At the HSE06 on r²SCAN+rVV10 geometries level, rock-salt-structured MgO with Mg-site Be substitution (3 in 16 f.u.) (one quasi-random cell, stress-free) (remark: not checked against measurements) shows an energy ΔE relative to a phase-separated mixture of 0.812 MgO (B1) and 0.188 BeO (B4) of 255.0 meV per formula unit.